## Si dangling bond (backed by two O and one Si) with added H near the interface of SiO2 on Si(111), within non-crystalline SiO<sub>2</sub>, 1.4 Å from interface no. 1
HISS results
remark: one site in one model; a lower structure may be missing; the same calculation in HSE06 missed its lab check
ΔE<sub>pass</sub> (molecular H<sub>2</sub> reference, E<sub>F</sub> at Si midgap, negative if exothermic): -1.53 eV

## Si on Ga's site with added H near the interface of amorphous HfO2 on amorphous InGa3Zn2O8, 3.0 Å into the amorphous InGa3Zn2O8 from interface 1
HISS results
remark: one site in one model; not checked against measurements
energy change on passivation, atoms exchanged with H<sub>2</sub> molecules, Fermi level at midgap of amorphous InGa<sub>3</sub>Zn<sub>2</sub>O<sub>8</sub> (negative if exothermic): -2.22 eV

## oxygen vacancy with incorporated hydrogen near the interface between amorphous SiO<sub>2</sub> and the amorphous InGaZnO<sub>4</sub> beneath it, within non-crystalline SiO<sub>2</sub>, 1.6 Å from interface no. 1
HISS results
remark: one site in one model; the passivant doesn't stay bonded at the defect; an unsure charge correction; not checked against measurements
energy change on passivation, atoms exchanged with H<sub>2</sub> molecules, Fermi level at midgap of amorphous InGaZnO<sub>4</sub> (negative if exothermic): -1.26 eV